| crystal | system | theory | remark | result |
|---|---|---|---|---|
| gaseous CF3C(OH)CC(O)CF3 | - | ωB97M-V//ωB97X-D3(BJ) | not checked against measurements | EA_ad 3.38 eV |
| gaseous MoO2Me | name: methyldioxomolybdenum | r2SCAN-D4//ωB97X-D3(BJ) | not checked against measurements; a ground state's spin is unsure | EA_ad 1.73 eV; anion VDE 2.34 eV |
| gaseous SeOBr | name: bromooxoselenium | CCSD(T)//ωB97X-D3(BJ) | not checked against measurements; a ground state's spin is unsure | EA_ad 2.24 eV; anion VDE 4.01 eV |
| gaseous Sr(C5Me5)2 | name: bis(pentamethylcyclopentadienyl)strontium | r2SCAN-D4//ωB97X-D3(BJ) | not checked against measurements; more diffuse functions might bind the anion more | EA_ad 0.38 eV; anion VDE 0.41 eV |